| Compound | System | Theory | Remark | Result |
|---|---|---|---|---|
| a-Al₂O₃ slab with 7.2 surface OH per nm² | reaction O-H* + MoO2Cl2 → O-MoO2Cl* + HCl at a full inhibitor layer of butylamine (bound by BuNH2 + OH* → C4H10N* + H2O; 3.6 per nm²), 1.11 nm² periodic slab, gas held at 10 Pa | transition-state theory on rev-vdW-DF2//r2SCAN+rVV10 | not checked against measurements; an unconfirmed saddle; one patch of a glass that a learned potential made; the separated products may be too high; the slab has a lower form; with estimated vibrations | log10 of the net rate per site in s⁻¹, ignoring competing reactions (250 °C) 0.7; log10 of the net rate per site in s⁻¹, ignoring competing reactions (400 °C) 0.4; log10 of the net rate per site in s⁻¹, ignoring competing reactions (550 °C) 0.2 |
| bare Ru(0001) | reaction HfCp(NMe2)3 → Hf(C5H5)(NMe2)2* + NMe2* (HfCp(NMe2)3 = (cyclopentadienyl)tris(dimethylamido)hafnium) at a full inhibitor layer of benzaldehyde (bound by benzaldehyde → C7H5O* + ½ H2; 2.5 per nm²), 1.57 nm² cell, gas at 10 Pa | transition-state theory on r2SCAN+rVV10 | not checked against measurements; no saddle was found; the inhibitors move aside, over an unknown barrier; the product can fall back, so it assumes a further step that takes 1 s; the products lie above the transition state; with estimated vibrations | log10 of the net rate per site in s⁻¹, ignoring competing reactions (150 °C) -37.2; log10 of the net rate per site in s⁻¹, ignoring competing reactions (250 °C) -34.0; log10 of the net rate per site in s⁻¹, ignoring competing reactions (350 °C) -31.8 |
| a-HfO₂ slab with 6.7 surface OH per nm² | reaction O-H* + HfCp2Me2 → O-Hf(C5H5)2Me* + CH4 (HfCp2Me2 = bis(cyclopentadienyl)dimethylhafnium) at a full inhibitor layer of butanethiol (bound by BuSH + OH* → C4H9S* + H2O; 3.3 per nm²), less one molecule per cell,, 1.19 nm² periodic slab, gas held at 10 Pa | transition-state theory on ωB97M-V//r2SCAN+rVV10 | not checked against measurements; from a constrained structure, not a true saddle; one patch of a glass that a learned potential made; the top may be a constrained point on the way into the layer; with estimated vibrations | log10 of the net rate per site in s⁻¹, ignoring competing reactions (150 °C) 3.0; log10 of the net rate per site in s⁻¹, ignoring competing reactions (250 °C) 1.9; log10 of the net rate per site in s⁻¹, ignoring competing reactions (350 °C) 1.2 |
| disordered RuO₂ on Ru(0001) with an OH density of 3.8 nm⁻² (ruthenium native-oxide model) | reaction Ru(tmm)(CO)3 → Ru(tmm)(CO)2* + CO (Ru(tmm)(CO)3 = tricarbonyl(trimethylenemethane)ruthenium) at a full inhibitor layer of acetic acid (bound by AcOH + OH* → C2H3O2* + H2O; 3.8 per nm²), 1.57 nm² periodic slab, gas held at 10 Pa | transition-state theory on optB88-vdW//r2SCAN+rVV10 | not checked against measurements; from a constrained structure, not a true saddle; its electronic state is in doubt; one patch of a glass that a learned potential made; the true top may be higher; with estimated vibrations | log10 of the net rate per site in s⁻¹, ignoring competing reactions (150 °C) -10.5; log10 of the net rate per site in s⁻¹, ignoring competing reactions (250 °C) -8.7; log10 of the net rate per site in s⁻¹, ignoring competing reactions (350 °C) -7.5 |
| a-Si₃N₄ with 4.3 NH₂/nm² and 4.3 NH/nm² | reaction [C6H4N3]* + HfCp(NMe2)3 → NMe2* + [C6H4N3]Hf(C5H5)(NMe2)2 (HfCp(NMe2)3 = (cyclopentadienyl)tris(dimethylamido)hafnium) at a full inhibitor layer of benzotriazole (bound by benzotriazole + NH2* → C6H4N3* + NH3; 3.4 per nm²), 1.16 nm² periodic slab, gas held at 10 Pa | transition-state theory on optB88-vdW//r2SCAN+rVV10 | not checked against measurements; from a constrained structure, not a true saddle; its edge-sharing tetrahedra may be unusually reactive; one patch of a glass that a learned potential made; the final products' energy is unknown; the slab has a lower form; with estimated vibrations | log10 of the net rate per site in s⁻¹, ignoring competing reactions (150 °C) -52.2; log10 of the net rate per site in s⁻¹, ignoring competing reactions (250 °C) -43.1; log10 of the net rate per site in s⁻¹, ignoring competing reactions (350 °C) -36.8 |
| a-SiO₂ slab with 4.1 surface OH per nm² | reaction O-H* + AlMe2(OiPr) → O-AlMe2* + iPrOH (AlMe2(OiPr) = isopropoxodimethylaluminium) at a full inhibitor layer of acetic acid (bound by AcOH + OH* → C2H3O2* + H2O; 3.4 per nm²), less one molecule per cell,, 1.45 nm² periodic slab, gas held at 10 Pa | transition-state theory on HSE06-D3(BJ)//r2SCAN+rVV10 | not checked against measurements; one patch of a glass that a learned potential made; the slab has a lower form; with estimated vibrations | log10 of the net rate per site in s⁻¹, ignoring competing reactions (150 °C) 4.4; log10 of the net rate per site in s⁻¹, ignoring competing reactions (250 °C) 4.3; log10 of the net rate per site in s⁻¹, ignoring competing reactions (350 °C) 4.3 |
| clean (110) facet of W | reaction HfCp2Cl2 → Hf(C5H5)2Cl* + Cl* (HfCp2Cl2 = dichlorobis(cyclopentadienyl)hafnium) at a full inhibitor layer of aniline (bound by aniline → C6H6N* + ½ H2; 2.0 per nm²), less one molecule per cell,, 1.48 nm² periodic slab, gas held at 10 Pa | transition-state theory on optB88-vdW//r2SCAN+rVV10 | not checked against measurements; the product can fall back, so it assumes a further step that takes 1 s; with estimated vibrations | log10 of the net rate per site in s⁻¹, ignoring competing reactions (150 °C) 2.0; log10 of the net rate per site in s⁻¹, ignoring competing reactions (250 °C) 0.8; log10 of the net rate per site in s⁻¹, ignoring competing reactions (350 °C) -1.6 |
| bare (100) face of TiN | reaction C5H7O2* + H2O → Hacac + OH* at a full inhibitor layer of acetylacetone (enol) (bound by Hacac → C5H7O2* + ½ H2; 3.4 per nm²), 1.78 nm² periodic slab, gas held at 10 Pa | transition-state theory on optB88-vdW//r2SCAN+rVV10 | r2SCAN+rVV10 missed its lab check on layers' densities and losses; no saddle was found | log10 of the net rate per site in s⁻¹, ignoring competing reactions (150 °C) -3.6; log10 of the net rate per site in s⁻¹, ignoring competing reactions (250 °C) -1.4; log10 of the net rate per site in s⁻¹, ignoring competing reactions (350 °C) 0.0; log10 of the net rate per site in s⁻¹, ignoring competing reactions (450 °C) 1.0 |
| bare Cu(111) | reaction C5HF6O2* + H2O → Hhfac + OH* at a full inhibitor layer of hexafluoroacetylacetone (enol) (bound by Hhfac → C5HO2F6* + ½ H2; 2.7 per nm²), 1.48 nm² cell, gas at 10 Pa | transition-state theory on rev-vdW-DF2//r2SCAN+rVV10 | r2SCAN+rVV10 missed its lab check on layers' densities and losses; includes a rearrangement of the surface | log10 of the net rate per site in s⁻¹, ignoring competing reactions (150 °C) -6.5; log10 of the net rate per site in s⁻¹, ignoring competing reactions (250 °C) -5.3; log10 of the net rate per site in s⁻¹, ignoring competing reactions (350 °C) -4.5; log10 of the net rate per site in s⁻¹, ignoring competing reactions (450 °C) -3.8 |
| a-TiO₂ slab with 4.1 surface OH per nm² | reaction [C6H6N]* + Ti(NMe2)4 → NMe2* + [C6H6N]Ti(NMe2)3 (Ti(NMe2)4 = tetrakis(dimethylamido)titanium) at a full inhibitor layer of aniline (bound by aniline + OH* → C6H6N* + H2O; 2.7 per nm²), less one molecule per cell,, 1.46 nm² periodic slab, gas held at 10 Pa | transition-state theory on HSE06-D3(BJ)//r2SCAN+rVV10 | not checked against measurements; no saddle was found; one patch of a glass that a learned potential made; the products lie above the transition state; with estimated vibrations | log10 of the net rate per site in s⁻¹, ignoring competing reactions (150 °C) 0.8; log10 of the net rate per site in s⁻¹, ignoring competing reactions (250 °C) 2.1; log10 of the net rate per site in s⁻¹, ignoring competing reactions (350 °C) 2.2 |
| H-terminated Si(100)-(2×1), one H per surface dimer atom | reaction Hf(MeCp)2Me(OMe) → Hf(MeCp)2(OMe)* + Me* (opening one of the surface's Si-Si bonds; Hf(MeCp)2Me(OMe) = methoxo(methyl)bis(methylcyclopentadienyl)hafnium), 1.18 nm² periodic slab, gas held at 10 Pa | transition-state theory on r2SCAN+rVV10 | this method missed its lab check on sticking probabilities; from a constrained structure, not a true saddle; the product can fall back, so it assumes a further step that takes 1 s; with estimated vibrations | log10 of the net rate per site in s⁻¹, ignoring competing reactions (150 °C) -11.3; log10 of the net rate per site in s⁻¹, ignoring competing reactions (250 °C) -9.8; log10 of the net rate per site in s⁻¹, ignoring competing reactions (350 °C) -10.3; log10 of the net rate per site in s⁻¹, ignoring competing reactions (450 °C) -10.9 |
| amorphous MoO₃, OH coverage 4.1 nm⁻² (native MoOx model) | reaction butanal → C4H7O* + H* (as an enolate), 1.46 nm² periodic slab, gas held at 10 Pa | transition-state theory on HSE06-D3(BJ)//r2SCAN+rVV10 | r2SCAN+rVV10 missed its lab check on sticking probabilities; a by-product's leaving isn't counted; one patch of a glass that a learned potential made; the product can fall back, so it assumes a further step that takes 1 s; with estimated vibrations | log10 of the net rate per site in s⁻¹, ignoring competing reactions (150 °C) -9.7; log10 of the net rate per site in s⁻¹, ignoring competing reactions (250 °C) -10.6; log10 of the net rate per site in s⁻¹, ignoring competing reactions (350 °C) -11.2; log10 of the net rate per site in s⁻¹, ignoring competing reactions (450 °C) -11.7 |
| a-InGaZnO₄ slab with 6.9 surface OH per nm² | reaction O-H* + HfCl4 → O-HfCl3* + HCl at a full inhibitor layer of aniline (bound by aniline + OH* → C6H6N* + H2O; 4.3 per nm²), 1.16 nm² periodic slab, gas held at 10 Pa | transition-state theory on optB88-vdW//r2SCAN+rVV10 | not checked against measurements; from a constrained structure, not a true saddle; one patch of a glass that a learned potential made; the slab has a lower form; the top may be a constrained point on the way into the layer; with estimated vibrations | log10 of the net rate per site in s⁻¹, ignoring competing reactions (150 °C) -12.0; log10 of the net rate per site in s⁻¹, ignoring competing reactions (250 °C) -10.1; log10 of the net rate per site in s⁻¹, ignoring competing reactions (350 °C) -8.8 |
| hydroxylated (1̄11) surface of monoclinic ZrO₂, with 4.5 bridging OH groups per nm² | reaction [C4H9S]* + Hf(NMe2)4 → NMe2* + [C4H9S]Hf(NMe2)3 (Hf(NMe2)4 = tetrakis(dimethylamido)hafnium) at a full inhibitor layer of butanethiol (bound by BuSH + OH* → C4H9S* + H2O; 3.0 per nm²), 1.33 nm² periodic slab, gas held at 10 Pa | transition-state theory on optB88-vdW//r2SCAN+rVV10 | not checked against measurements; in the adsorbed product the ligand only bridges to the surface; no saddle was found; the products lie above the transition state; with estimated vibrations | log10 of the net rate per site in s⁻¹, ignoring competing reactions (150 °C) -6.0; log10 of the net rate per site in s⁻¹, ignoring competing reactions (250 °C) -4.2; log10 of the net rate per site in s⁻¹, ignoring competing reactions (350 °C) -3.2 |
| Cu2O(100) with 5.6 bridging OH per nm² (a model of copper's native oxide) | reaction [C6H6N]* + Ru(EtCp)2 → EtCp* + [C6H6N]Ru(EtCp) (Ru(EtCp)2 = bis(ethylcyclopentadienyl)ruthenium) at a full inhibitor layer of aniline (bound by aniline + OH* → C6H6N* + H2O; 4.2 per nm²), 1.43 nm² cell, gas at 10 Pa | transition-state theory on optB88-vdW//r2SCAN+rVV10 | not checked against measurements; a surface atom is drawn up, over an unknown barrier; from a constrained structure, not a true saddle; the final products' energy is unknown; with estimated vibrations | log10 of the net rate per site in s⁻¹, ignoring competing reactions (150 °C) -52.0; log10 of the net rate per site in s⁻¹, ignoring competing reactions (250 °C) -42.2; log10 of the net rate per site in s⁻¹, ignoring competing reactions (350 °C) -35.4 |
| bare Mo(110) | reaction MoO2Cl2 → MoO2Cl* + Cl* at a full inhibitor layer of 1,3-dimethylimidazol-2-ylidene (bound by IMe → C5H7N2* + ½ H2; 2.6 per nm²), less one molecule per cell,, 1.54 nm² cell, gas at 10 Pa | transition-state theory on optB88-vdW//r2SCAN+rVV10 | not checked against measurements; a structure isn't fully relaxed; from a constrained structure, not a true saddle; its electronic state is in doubt; the product can fall back, so it assumes a further step that takes 1 s; with estimated vibrations | log10 of the net rate per site in s⁻¹, ignoring competing reactions (250 °C) -5.1; log10 of the net rate per site in s⁻¹, ignoring competing reactions (400 °C) -3.9; log10 of the net rate per site in s⁻¹, ignoring competing reactions (550 °C) -3.2 |
| clean (111) facet of Pt | reaction HfI4 → HfI3* + I*, 1.07 nm² periodic slab, gas held at 10 Pa | transition-state theory on r2SCAN+rVV10 | this method missed its lab check on sticking probabilities; its electronic state is in doubt; the product can fall back, so it assumes a further step that takes 1 s | log10 of the net rate per site in s⁻¹, ignoring competing reactions (150 °C) 3.2; log10 of the net rate per site in s⁻¹, ignoring competing reactions (250 °C) 2.5; log10 of the net rate per site in s⁻¹, ignoring competing reactions (350 °C) 2.1; log10 of the net rate per site in s⁻¹, ignoring competing reactions (450 °C) 1.8 |